Task: estimate the HSE06 result for the (10-10) surface of Ni3Cu5In4 (P-3m1) (11.1 Å film).
Answer: density of states within about 0.2 eV of the Fermi level 0.349 states/eV per atom

Q: What does HSE06 give for RuIr₄ (R3̄m)?
A: The density of states within about 0.2 eV of the Fermi level is 0.699 states/eV per atom.

Q: What does vdW-DF2 give for the (010) surface of CoAsS (Pmn21) (18.1 Å film)?
A: The density of states within about 0.2 eV of the Fermi level is 0.173 states/eV per atom.

Task: estimate the PBEsol result for a (101) film of Nb5Ga3 (about 11 Å thick).
Answer: density of states within about 0.2 eV of the Fermi level 0.880 states/eV per atom

Task: estimate the HISS result for the (112̄0) Ta₃AsP₂ surface (P6̄m2) (8.3-Å-thick slab).
Answer: density of states within about 0.2 eV of the Fermi level 0.228 states/eV per atom

Q: What does HSE06 give for the (101) anti-rutile Ti₂N surface (7.7-Å-thick slab)?
A: The density of states within about 0.2 eV of the Fermi level is 0.522 states/eV per atom.

Q: What does PBEsol give for the (110) TiPdZnAl surface (F4̄3m) (10.9-Å-thick slab)?
A: The density of states within about 0.2 eV of the Fermi level is 0.397 states/eV per atom.

Q: What does HSEsol give for the (010) surface of Ag2In5Sn (Cm) (6.4 Å film) (remark: doubtful)?
A: The density of states within about 0.2 eV of the Fermi level is 0.269 states/eV per atom.

Task: estimate the PBEsol result for the (11-20) surface of ScHfN2 (R-3m) (4.8 Å film).
Answer: density of states within about 0.2 eV of the Fermi level 0.500 states/eV per atom

Task: estimate the LDA result for the (101̄0) ScRuIn surface (P6̄2m) (4.4-Å-thick slab).
Answer: density of states within about 0.2 eV of the Fermi level 0.639 states/eV per atom

Q: What does GAM give for the (10-10) surface of Mg7In2 (P-31m) (9.5 Å film)?
A: The density of states within about 0.2 eV of the Fermi level is 0.480 states/eV per atom.

Task: estimate the HSE06 result for the (110) surface of Ti2NbPd (P4/mmm) (9.0 Å film).
Answer: density of states within about 0.2 eV of the Fermi level 0.828 states/eV per atom